Simulation summary

Task: estimate the DFT-r2SCAN result for a neutral Ta-on-Hf antisite (Ta_Hf) in trigonal HfTa₂C₃ (P3̄m1, no. 164) (24-atom supercell).
Answer: mean radial shift ⟨Δr⟩ of the defect's first neighbours (negative if inward) -0.029 Å and greatest distance moved by any host atom 0.030 Å

Q: What does DFT-r2SCAN give for the (10-11) surface of BaCd2P2 (P-3m1) (10.3 Å film)?
A: The surface formation energy is 0.4 J m⁻².